Compound, Symmetry, Case, Theory, ¹⁴N Fermi contact hyperfine constant [MHz], ¹⁴N dipolar HFCC A_dip (A∥ = A_iso + 2A_dip) [MHz], ¹⁴N nuclear quadrupole coupling constant [MHz], EFG asymmetry parameter η, Spin-up minus spin-down electron count in the atom's Voronoi cell [electrons], Integrated s spin density inside the atomic PAW sphere [electrons]
β-Si3N4, P63/m, "B on Si's site next to C on N's site, charge -1, spin 1/2, on the N site with 3 Si at a mean 1.73 Å, about Cs symmetry, nucleus: N with 3 Si at 1.73 to 1.74 Å, 2.86 Å from the atom with the most spin, mean of 2 alike", HSE06, 6.19, 2.84, -2.09, 0.07, 0.051, 0.003